Simulation summary

tetragonal GaScSr [P4/nmm, tetragonal] was studied in rev-vdW-DF2, where its DOS within ~0.4 eV of E<sub>F</sub> equals 0.659 states/eV per atom.
tetragonal Ni<sub>2</sub>CoFe [P4/mmm, tetragonal] was studied in DFT-r2SCAN, where its DOS within ~0.4 eV of E<sub>F</sub> equals 0.583 states/eV per atom, its near-E<sub>F</sub> spin polarization equals -55.67 % and its largest local magnetic moment (spin contribution) equals 3.057 Bohr magnetons.
orthorhombic Al<sub>3</sub>Au<sub>5</sub>CoZr<sub>3</sub> [Imm2, orthorhombic] was studied in r2SCAN+rVV10, where its DOS within ~0.4 eV of E<sub>F</sub> equals 0.339 states/eV per atom.
trigonal Al<sub>3</sub>RhPd<sub>2</sub> [P-3m1, trigonal] was studied in DFT-PBEsol, where its DOS within ~0.4 eV of E<sub>F</sub> equals 0.445 states/eV per atom, its VRH shear modulus G equals 44.12 GPa, its isotropic Young's modulus in the Voigt–Reuss–Hill (VRH) scheme equals 122.6 GPa, its max. Γ phonon freq. (computed cell) equals 296.3 cm-1, its alloy formation enthalpy from the Pm-3m parent compounds RhAl and PdAl equals 34.54 meV per atom and its Poisson's ratio (Voigt–Reuss–Hill average) equals 0.389.
hexagonal PbMnSc [P6<sub>3</sub>/mmc, hexagonal] was studied in LDA (VWN), where its DOS within ~0.4 eV of E<sub>F</sub> equals 0.948 states/eV per atom, its near-E<sub>F</sub> spin polarization equals -46.32 % and its largest local magnetic moment (spin contribution) equals 2.919 Bohr magnetons.
Within DFT-r2SCAN, InGa4As2N2Sb [Cm] is found to have a DOS within ~0.4 eV of E<sub>F</sub> of 0.089 states/eV per atom and an alloy formation enthalpy from the Cm parent compounds InGa<sub>4</sub>As<sub>4</sub>Sb and InGa<sub>4</sub>N<sub>4</sub>Sb of 72.67 meV per atom.
Within DFT-PBEsol, monoclinic Al<sub>2</sub>Ga<sub>4</sub>N<sub>4</sub>SbP [Cm, monoclinic] (under biaxial strain of -1.5% in the (100) plane) is found to have a DOS within ~0.4 eV of E<sub>F</sub> of 0.126 states/eV per atom, an energy difference ΔE with respect to the unstrained lattice of 5.832 meV per atom and a direction-averaged in-plane stress σ<sub>ip</sub> (positive for tension) of -4.463 GPa.
orthorhombic Ga<sub>2</sub>InFe<sub>6</sub>Ti<sub>3</sub> [Immm, orthorhombic] was studied in DFT-PBEsol, where its DOS within ~0.4 eV of E<sub>F</sub> equals 0.913 states/eV per atom, its near-E<sub>F</sub> spin polarization equals -53.41 %, its VRH shear modulus G equals 104.1 GPa, its isotropic Young's modulus in the Voigt–Reuss–Hill (VRH) scheme equals 266.3 GPa, its max. Γ phonon freq. (computed cell) equals 295.4 cm-1 and its largest local magnetic moment (spin contribution) equals 0.736 Bohr magnetons.
Mn3CoRu5Bi3 [Imm2] was studied in DFT-PBEsol, where its DOS within ~0.4 eV of E<sub>F</sub> equals 0.562 states/eV per atom, its near-E<sub>F</sub> spin polarization equals 71.53 %, its max. Γ phonon freq. (computed cell) equals 222.3 cm-1, its largest local magnetic moment (spin contribution) equals 3.613 Bohr magnetons and its alloy formation enthalpy from the Fm-3m parent compounds MnRu<sub>2</sub>Bi and MnCo<sub>2</sub>Bi equals 5.471 meV per atom.
BaSrCu2Sb2 [Imm2] was studied in r2SCAN+SOC, where its DOS within ~0.4 eV of E<sub>F</sub> equals 0.176 states/eV per atom.
Within DFT-r2SCAN, trigonal Si<sub>3</sub>C [P3m1, trigonal] (at p = 9 GPa) (remark: doubtful: the cell's symmetry or starting geometry may have kept it from a lower structure) is found to have a DOS within ~0.4 eV of E<sub>F</sub> of 0.279 states/eV per atom.
tetragonal GaAlTa<sub>8</sub>Ge<sub>2</sub> [P422, tetragonal] (under biaxial strain of +2.4% in the (001) plane) was studied in DFT (LDA), where its DOS within ~0.4 eV of E<sub>F</sub> equals 0.643 states/eV per atom.
trigonal Nb<sub>4</sub>S<sub>3</sub>Se<sub>5</sub> [P3m1, trigonal] (uniaxial strain ∥ [1-100]: -1.2%) was studied in r2SCAN+rVV10, where its DOS within ~0.4 eV of E<sub>F</sub> equals 0.699 states/eV per atom.
Within DFT-HSE06, orthorhombic In<sub>3</sub>PdNi<sub>2</sub>Ca<sub>6</sub> [Cmmm, orthorhombic] is found to have a DOS within ~0.4 eV of E<sub>F</sub> of 0.462 states/eV per atom, a max. Γ phonon freq. (computed cell) of 207.8 cm-1 and an alloy formation enthalpy from the P4/mmm parent compounds Ca<sub>2</sub>PdIn and Ca<sub>2</sub>NiIn of 2.359 meV per atom.
Within HSE12, tetragonal EuLaPo<sub>2</sub> [P4/mmm, tetragonal] is found to have a DOS within ~0.4 eV of E<sub>F</sub> of 0.323 states/eV per atom, a near-E<sub>F</sub> spin polarization of 2.92 % and a largest local magnetic moment (spin contribution) of 7.002 Bohr magnetons.
orthorhombic Au<sub>2</sub>Ag<sub>3</sub>Ca [Imm2, orthorhombic] was studied in r2SCAN-L, where its DOS within ~0.4 eV of E<sub>F</sub> equals 0.378 states/eV per atom and its alloy formation enthalpy from the F-43m parent compounds CaAu<sub>5</sub> and CaAg<sub>5</sub> equals -46.83 meV per atom.
Ta10VMo [C2/m] was studied in DFT-PBEsol, where its DOS within ~0.4 eV of E<sub>F</sub> equals 1.249 states/eV per atom, its VRH shear modulus G equals 63.90 GPa, its isotropic Young's modulus in the Voigt–Reuss–Hill (VRH) scheme equals 174.2 GPa, its Poisson's ratio (Voigt–Reuss–Hill average) equals 0.363, its longitudinal sound velocity v<sub>l</sub> (polycrystalline) equals 4.328 km/s and its shear sound speed (polycrystalline) equals 2.007 km/s.
Within HISS, orthorhombic Ag<sub>2</sub>Au<sub>2</sub>PtPdY<sub>2</sub> [C222, orthorhombic] is found to have a DOS within ~0.4 eV of E<sub>F</sub> of 0.320 states/eV per atom and a max. Γ phonon freq. (computed cell) of 201.3 cm-1.
orthorhombic Cu<sub>3</sub>SbTe<sub>2</sub>S<sub>2</sub> [Cmm2, orthorhombic] was studied in WC (remark: doubtful: it relaxed to a cell whose proportions differ from the given one's by over 8%), where its DOS within ~0.4 eV of E<sub>F</sub> equals 0.438 states/eV per atom and its max. Γ phonon freq. (computed cell) equals 313.6 cm-1.
ZrTi2N [C2/m] was studied in LAK, where its DOS within ~0.4 eV of E<sub>F</sub> equals 0.514 states/eV per atom.
tetragonal Al<sub>4</sub>Ir<sub>5</sub>RuMo<sub>2</sub> [I4/mmm, tetragonal] (uniaxial strain ∥ [100]: +1.6%) was studied in DFT-PBEsol, where its DOS within ~0.4 eV of E<sub>F</sub> equals 0.319 states/eV per atom, its energy difference ΔE with respect to the unstrained lattice equals 3.905 meV per atom and its σ (uniaxial, tension positive) equals 5.688 GPa.
tetragonal Fe<sub>3</sub>WSi<sub>2</sub> [P4/mmm, tetragonal] was studied in DFT-HSE06, where its DOS within ~0.4 eV of E<sub>F</sub> equals 0.276 states/eV per atom.
Within r2SCAN+SOC, monoclinic HfYP<sub>2</sub> [C2/m, monoclinic] is found to have a DOS within ~0.4 eV of E<sub>F</sub> of 0.333 states/eV per atom.
Within DFT-r2SCAN, triclinic SnAuPd<sub>2</sub>Ag<sub>2</sub> [P1, triclinic] is found to have a DOS within ~0.4 eV of E<sub>F</sub> of 0.314 states/eV per atom, a max. Γ phonon freq. (computed cell) of 171.2 cm-1 and an alloy formation enthalpy from the C2 parent compounds Ag<sub>4</sub>AuSn and Pd<sub>4</sub>AuSn of -32.44 meV per atom.